DFT results

When NaBa3O2 (Cmcm, No. 63) is calculated with r2SCAN+rVV10, the mean Bader effective charge Q_B of Na is -0.81 e, the mean Bader effective charge Q_B of Ba is 1.23 e and the mean Bader effective charge Q_B of O is -1.44 e.
We ran r2SCAN on La2Pt8B (Amm2, No. 38) and found that its mean Bader effective charge Q_B of La is 1.76 e, its mean Bader effective charge Q_B of Pt is -0.49 e and its mean Bader effective charge Q_B of B is 0.43 e.
We ran r2SCAN on Tl2Re3S6 (C2/c, No. 15) and found that its mean Bader effective charge Q_B of Tl is 0.65 e, its mean Bader effective charge Q_B of Re is 0.99 e and its mean Bader effective charge Q_B of S is -0.71 e.
We ran r2SCAN on BaScHS2 (P4/mmm) and found that its mean Bader effective charge Q_B of Ba is 1.51 e, its mean Bader effective charge Q_B of Sc is 1.87 e, its mean Bader effective charge Q_B of H is -0.67 e and its mean Bader effective charge Q_B of S is -1.36 e.
We ran r2SCAN+rVV10 on FrCuAmS3 (Cmcm, No. 63) and found that its mean Bader effective charge Q_B of Fr is 0.83 e, its mean Bader effective charge Q_B of Cu is 0.52 e, its mean Bader effective charge Q_B of Am is 1.75 e and its mean Bader effective charge Q_B of S is -1.03 e.
We ran r2SCAN on Hf2Cr4Ge5 (Ibam, No. 72) and found that its mean Bader effective charge Q_B of Hf is 1.43 e, its mean Bader effective charge Q_B of Cr is 0.63 e and its mean Bader effective charge Q_B of Ge is -1.07 e.
When HfRhPdAl (F-43m, No. 216) is calculated with r2SCAN, the mean Bader effective charge Q_B of Hf is 1.76 e, the mean Bader effective charge Q_B of Rh is -1.78 e, the mean Bader effective charge Q_B of Pd is -1.39 e and the mean Bader effective charge Q_B of Al is 1.40 e.
When LaTa7O19 (P-6c2, No. 188) is calculated with r2SCAN, the mean Bader effective charge Q_B of La is 2.25 e, the mean Bader effective charge Q_B of Ta is 3.07 e and the mean Bader effective charge Q_B of O is -1.25 e.